Simulation summary

formula, space group, theory, result
Rh₂KSbAs, I4mm, DFT-r2SCAN, field gradient Vzz (K) -1.07 ×10²¹ V/m²; field gradient's asymmetry (K) 0.00; quadrupole coupling size (K) 1.56 MHz; highest NQR line (K) 0.778 MHz; field gradient Vzz (Rh) 2.63 ×10²¹ V/m²; field gradient's asymmetry (Rh) 0.02
AlRuSc₄, C2/c, DFT-r2SCAN, field gradient Vzz (Ru) -13.6 ×10²¹ V/m²; field gradient's asymmetry (Ru) 0.99; quadrupole coupling size (Ru) 152 MHz; highest NQR line (Ru) 40.2 MHz; field gradient Vzz (Al) 1.75 ×10²¹ V/m²; field gradient's asymmetry (Al) 0.24
MgAs₄, P4₁2₁2, DFT-r2SCAN, field gradient Vzz (Mg) 1.89 ×10²¹ V/m²; field gradient's asymmetry (Mg) 0.13; quadrupole coupling size (Mg) 9.10 MHz; highest NQR line (Mg) 2.72 MHz
GaAu₄Ag₃, Immm, DFT-r2SCAN, field gradient Vzz (Ga) 4.47 ×10²¹ V/m²; field gradient's asymmetry (Ga) 0.89; quadrupole coupling size (Ga) 18.5 MHz; highest NQR line (Ga) 10.4 MHz
Ga₄Pt₃MgCa₂, P-4m2, DFT-r2SCAN, field gradient Vzz (Ca) 2.02 ×10²¹ V/m²; field gradient's asymmetry (Ca) 0.14; quadrupole coupling size (Ca) 2.00 MHz; highest NQR line (Ca) 0.427 MHz; field gradient Vzz (Mg) 0.52 ×10²¹ V/m²; field gradient's asymmetry (Mg) 0.00
C₂₈H₂₄N₆NiO₄S₄, P-1, r2SCAN+rVV10, field gradient Vzz (Ni) -16.6 ×10²¹ V/m²; field gradient's asymmetry (Ni) 0.56; quadrupole coupling size (Ni) 65.1 MHz; highest NQR line (Ni) 34.2 MHz
BeTe, P4₂/mnm, DFT-r2SCAN, field gradient Vzz (Be) -0.07 ×10²¹ V/m²; field gradient's asymmetry (Be) 0.79; quadrupole coupling size (Be) 0.090 MHz; highest NQR line (Be) 0.049 MHz; field gradient Vzz (Te) -5.33 ×10²¹ V/m²; field gradient's asymmetry (Te) 0.70
C₁₄H₁₅N₃S, P-1, r2SCAN+rVV10, field gradient Vzz (S) 21.4 ×10²¹ V/m²; field gradient's asymmetry (S) 0.58; quadrupole coupling size (S) 36.0 MHz; highest NQR line (S) 19.0 MHz
AuRuF6, C2/m, r2SCAN+rVV10, field gradient Vzz (Ru) 8.03 ×10²¹ V/m²; field gradient's asymmetry (Ru) 0.37; quadrupole coupling size (Ru) 89.3 MHz; highest NQR line (Ru) 26.1 MHz
Cu₂PtMg₄, R-3m, DFT-r2SCAN, field gradient Vzz (Cu) -0.86 ×10²¹ V/m²; field gradient's asymmetry (Cu) 0.00; quadrupole coupling size (Cu) 4.56 MHz; highest NQR line (Cu) 2.28 MHz
Ni₅La₂B₄, C2/m, DFT-r2SCAN, field gradient Vzz (La) -6.87 ×10²¹ V/m²; field gradient's asymmetry (La) 0.71; quadrupole coupling size (La) 34.2 MHz; highest NQR line (La) 6.93 MHz
Ag₂Fr₃F₉, P-3m1, DFT-r2SCAN, field gradient Vzz (Ag) 0.40 ×10²¹ V/m²; field gradient's asymmetry (Ag) 0.00
Al₂Zn₁₅Mg₂, R-3m, DFT-r2SCAN, field gradient Vzz (Mg) 0.86 ×10²¹ V/m²; field gradient's asymmetry (Mg) 0.00; quadrupole coupling size (Mg) 4.13 MHz; highest NQR line (Mg) 1.24 MHz; field gradient Vzz (Al) -1.83 ×10²¹ V/m²; field gradient's asymmetry (Al) 0.00
Rh₂CaSi₂, I4/mmm, DFT-r2SCAN, field gradient Vzz (Ca) -2.00 ×10²¹ V/m²; field gradient's asymmetry (Ca) 0.00; quadrupole coupling size (Ca) 1.98 MHz; highest NQR line (Ca) 0.424 MHz; field gradient Vzz (Rh) -0.04 ×10²¹ V/m²; field gradient Vzz (Si) 1.05 ×10²¹ V/m²
Ir₄ZrCa, F-43m, DFT-r2SCAN, field gradient Vzz (Ca) 0.00 ×10²¹ V/m²; field gradient Vzz (Zr) 0.00 ×10²¹ V/m²
ZnAu₂AgBa, I-4m2, DFT-r2SCAN, field gradient Vzz (Zn) 0.59 ×10²¹ V/m²; field gradient's asymmetry (Zn) 0.00; quadrupole coupling size (Zn) 1.74 MHz; highest NQR line (Zn) 0.521 MHz